Computed values

[ωB97M-V//ωB97X-D3(BJ)] the gas-phase dissociation AlBr3(CO)⁻ → AlBr2(CO) + Br⁻ (remark: not checked against measurements): dissociation energy at 0 K = 2.71 eV
[ωB97M-V//ωB97X-D3(BJ)] gas-phase dissociation Pd(allyl)⁺ → Pd⁺ + allyl (remark: not checked against measurements): dissociation energy at 0 K = 3.41 eV
[ωB97M-V//ωB97X-D3(BJ)] gas-phase dissociation PhPO3H2⁻ → C6H6O2P (SMILES O=[P](O)c1ccccc1) + OH⁻, parent molecule: phenylphosphonic acid (remark: not checked against measurements; the ion is at best metastable): dissociation energy at 0 K = 3.30 eV
[ωB97M-V//ωB97X-D3(BJ)] gas-phase dissociation H2O2⁻ (rearranged) → OH⁻ + OH, parent molecule: hydrogen peroxide (remark: not checked against measurements): dissociation energy at 0 K = 1.50 eV
[ωB97M-V//ωB97X-D3(BJ)] the gas-phase dissociation SnCl4(OMe2)⁺ (in loosely held pieces) → SnCl4 + Me2O⁺ (remark: not checked against measurements): dissociation energy at 0 K = 0.33 eV
[ωB97M-V//ωB97X-D3(BJ)] the gas-phase dissociation SbH2(SiMe3)⁺ → SbH2⁺ + SiMe3 (remark: not checked against measurements): dissociation energy at 0 K = 3.47 eV
[ωB97M-V//ωB97X-D3(BJ)] gas-phase fragmentation of the PtOCl2⁻ anion to O⁻ and neutral PtCl2 (remark: not checked against measurements): dissociation energy at 0 K = 4.77 eV
[ωB97M-V//ωB97X-D3(BJ)] gas-phase fragmentation of the InClBr2⁻ anion to Cl⁻ and neutral InBr2 (remark: not checked against measurements): dissociation energy at 0 K = 2.50 eV